1. ZnO [F-43m], Hf substituting for Zn, 1 in 16: r2SCAN+D3(BJ) (remark: doubtful) total spin magnetic moment of the cell 0.000 μB
2. CaSnO3 [R-3], Gd substituting for Ca, 12.5% Gd: HSE06 (remark: doubtful) total spin magnetic moment of the cell 7 μB, largest atomic spin magnetic moment 6.927 μB
3. tetragonal Mo2CoNi [I4/mmm], neutral molybdenum-on-cobalt antisite defect (Mo_Co), 32 atoms/cell: r2SCAN+rVV10 (remark: doubtful) total spin magnetic moment of the cell 7.372 μB
4. Al6BP7 [R3m], neutral Al vacancy (site 6 of 6), 56-atom cell: PBEsol (remark: doubtful: the moment doesn't fit the electron count, so bands are partly filled on this k-mesh) total spin magnetic moment of the cell 0.777 μB, largest atomic spin magnetic moment 0.133 μB
5. trigonal Ba2MgF6 [P-3m1], neutral lithium interstitial (Li_i), 27 atoms/cell: r2SCAN (remark: doubtful) total spin magnetic moment of the cell 0.170 μB, largest atomic spin magnetic moment 0.010 μB
6. monoclinic HgZn2SSe2 [Cm], antimony dopant on a selenium site (Sb_Se) (next to 2 Hg and 2 Zn), 1-in-12 replacement: LDA (remark: doubtful) total spin magnetic moment of the cell 0.319 μB, largest atomic spin magnetic moment 0.117 μB
7. Cu2FeSiS4 [Pmn21], In substituting for Si, 1 in 4: SOGGA11 total spin magnetic moment of the cell 16.96 μB, largest atomic spin magnetic moment 3.257 μB
8. RhAlCl6, nickel dopant on a rhodium site (Ni_Rh) in a sheet, 1-in-4 replacement: r2SCAN total spin magnetic moment of the cell 1 μB, largest atomic spin magnetic moment 1.299 μB
9. monoclinic ordered Cd0.75Hg0.25S [Pm], manganese dopant on a cadmium site (Mn_Cd) (site 2 of 3), 1-in-12 replacement: PBEsol total spin magnetic moment of the cell 5 μB, largest atomic spin magnetic moment 4.130 μB
10. wurtzite zinc sulfide [P63mc], B-on-Zn substitution, 1 in 18: r2SCAN+rVV10 (remark: doubtful) total spin magnetic moment of the cell 0.250 μB, largest atomic spin magnetic moment 0.035 μB
11. Ca3V2O8 [C2/m], Te substituting for V, 1 in 8: GAM total spin magnetic moment of the cell 0.998 μB, largest atomic spin magnetic moment 0.293 μB
12. monoclinic LaSbO4 [C2/c], phosphorus dopant on an oxygen site (P_O) (4-fold site), 1-in-16 replacement: LDA total spin magnetic moment of the cell 0.956 μB, largest atomic spin magnetic moment 0.275 μB
13. monoclinic Zn3Mo2O9 [P21/m], titanium dopant on a molybdenum site (Ti_Mo) (site 2 of 2), 1-in-4 replacement: PBEsol (remark: doubtful: the moment doesn't fit the electron count, so bands are partly filled on this k-mesh) total spin magnetic moment of the cell 1.839 μB, largest atomic spin magnetic moment 0.244 μB
14. cubic FeCoNiAl [F-43m], manganese dopant on a cobalt site (Mn_Co), 1-in-8 replacement: PBEsol (remark: doubtful) total spin magnetic moment of the cell 35.01 μB
15. monoclinic Mg2CdZn3O6 [Pm], neutral magnesium vacancy defect (v_Mg) (site 1 of 2), 24 atoms/cell: PBEsol (remark: doubtful: the moment doesn't fit the electron count, so bands are partly filled on this k-mesh) total spin magnetic moment of the cell 1.874 μB, largest atomic spin magnetic moment 0.333 μB
16. K4BeAs2 [R-3m], neutral Be-on-As antisite, 49-atom cell: PBEsol total spin magnetic moment of the cell 3 μB, largest atomic spin magnetic moment 0.365 μB
17. Cs2N3Br [P4/mbm], neutral N vacancy (2-fold site), 24-atom cell: PBEsol total spin magnetic moment of the cell 1 μB, largest atomic spin magnetic moment 0.159 μB
18. cubic BAs [F-43m], Cr substituting for B, 1 in 27: TASK total spin magnetic moment of the cell 3 μB, largest atomic spin magnetic moment 3.050 μB
19. trigonal ordered Cs0.5Rb0.5CdP [P-3m1], germanium dopant on a phosphorus site (Ge_P), 1-in-8 replacement: r2SCAN (remark: doubtful: the moment doesn't fit the electron count, so bands are partly filled on this k-mesh) total spin magnetic moment of the cell 0.556 μB, largest atomic spin magnetic moment 0.172 μB
20. BaZnOS [Pca21], neutral Ba vacancy, 32-atom cell: PBEsol total spin magnetic moment of the cell 1.955 μB, largest atomic spin magnetic moment 0.220 μB
21. cubic MgNi2 [Fd-3m], manganese dopant on a nickel site (Mn_Ni), 1-in-16 replacement: AM05 (remark: doubtful) total spin magnetic moment of the cell 2.983 μB
22. 2H-ScCuO2, gadolinium dopant on a scandium site (Gd_Sc), 1-in-8 replacement: r2SCAN total spin magnetic moment of the cell 7 μB, largest atomic spin magnetic moment 6.733 μB
23. tetragonal InGaWO6 [P-421m], zinc dopant on a gallium site (Zn_Ga), 1-in-4 replacement: r2SCAN+rVV10 (remark: doubtful) total spin magnetic moment of the cell 0.257 μB, largest atomic spin magnetic moment 0.031 μB
24. rhombohedral LaHCl2 [R3m], neutral hydrogen vacancy defect (v_H), 28 atoms/cell: r2SCAN+D3(BJ) total spin magnetic moment of the cell 1 μB, largest atomic spin magnetic moment 0.079 μB